First-principles data

Calculations on Ge<sub>2</sub>Sc<sub>5</sub>Se<sub>2</sub> (space group Cmce, No. 64) with r2SCAN yield a Sc 3d orbital occupancy per atom of 2.0, a scandium 3d band centre (filled states only, Fermi level at zero) of -2.26 eV, a Ge 4s orbital occupancy per atom of 1.4, a germanium 4s band centre (filled states only, Fermi level at zero) of -9.11 eV, a Ge 4p orbital occupancy per atom of 3.3 and a germanium 4p band centre (filled states only, Fermi level at zero) of -2.85 eV. Calculations on Cu<sub>4</sub>RbSe<sub>3</sub> (space group P4/mmm, No. 123) with r2SCAN yield a zz component of the Rb electric-field-gradient tensor in its principal axis system of -2.27 ×10²¹ V/m², a Rb-site field-gradient asymmetry parameter of 0.00, an absolute value of the nuclear quadrupole coupling constant of rubidium of 7.33 MHz, a highest-frequency Rb NQR line of 3.66 MHz, a zz component of the Cu electric-field-gradient tensor in its principal axis system of -3.41 ×10²¹ V/m² and a Cu-site field-gradient asymmetry parameter of 0.16. Calculations on ordered Rb<sub>0.5</sub>Na<sub>1.5</sub>ZnSn (space group Pm, No. 6) with r2SCAN yield an energy above the hull (EAH) of 60 meV per atom, a cohesive energy of the solid of 1.86 eV/atom, a calculated density of 3.62 g cm⁻³ and a ΔE<sub>f</sub> with SOC of -0.182 eV/atom. With r²SCAN+U, we obtain for Li<sub>4</sub>O<sub>10</sub>V<sub>5</sub> (space group P1, No. 1) a mean atoms-in-molecules (AIM) charge on Li of 0.90 e, a mean atoms-in-molecules (AIM) charge on V of 1.95 e and a mean atoms-in-molecules (AIM) charge on O of -1.34 e. With r2SCAN, we obtain for IMg<sub>2</sub>NaO<sub>6</sub> (space group Pnnm, No. 58) a ∂E<sub>g</sub>/∂p of 53.9 meV/GPa, a calculated hydrostatic deformation potential of the gap (dE_g/dlnV) of -6.29 eV, a calculated hydrostatic deformation potential of the lowest direct gap (dE/d ln V) of -6.29 eV and a bulk modulus of elasticity of 117 GPa. With r2SCAN, we obtain for ScRh3Si7 (space group R-3c) an interband ε<sub>2</sub> at 0.5 eV of 8.6, an interband ε<sub>2</sub> at 0.75 eV of 8.5, an interband ε<sub>2</sub> at 1 eV of 17, an interband ε<sub>2</sub> at 1.25 eV of 22, an interband ε<sub>2</sub> at 1.5 eV of 22 and an interband ε<sub>2</sub> at 2 eV of 20. Calculations on La4Bi3Se (space group P2/c) with r²SCAN+rVV10 yield a plasma frequency of 2.93 eV, a v<sub>F</sub>,rms of 6.02 ×10⁵ m/s, a ρ<sub>0λ</sub> product of 35.2 ×10⁻¹⁶ Ω m², a smallest principal plasma frequency of 2.86 eV, a highest plasma frequency ω<sub>p</sub> in any direction of 3.03 eV and a resistivity scaling figure of merit ρλ for the best axis of 32.3 ×10⁻¹⁶ Ω m². Calculations on As<sub>4</sub>CdGeIn<sub>2</sub> (space group I-42m, No. 121) with r²SCAN+rVV10 yield a m<sub>h</sub> (∥ ab) of 0.39 m0 and a hole effective mass along the c axis of 0.24 m0.